First-principles data

PBEsol predicts that Co3CuAg2Sn2 in Pmm2 has an Ag–neighbour distance averaged over the 12 closest atoms of 2.747 Å.
PBE predicts that TiAg3 in Imm2 has an Ag–neighbour distance averaged over the 12 closest atoms of 2.923 Å.
r2SCAN gives Cu2Ag4GaSn in Amm2 an Ag–neighbour distance averaged over the 12 closest atoms of 2.858 Å.